PBE0@PBE gives dolomite CaMgC₂O₆ a computed band gap of 8.06 eV.
DFT-LDA predicts that marcasite-type FeSe₂ (Pnnm, orthorhombic) ([001] axis strained uniaxially by +1%) has a computed band gap of 0.37 eV. Experiment gives unstrained FeSe2 (Pnnm) a band gap of 0.9 eV.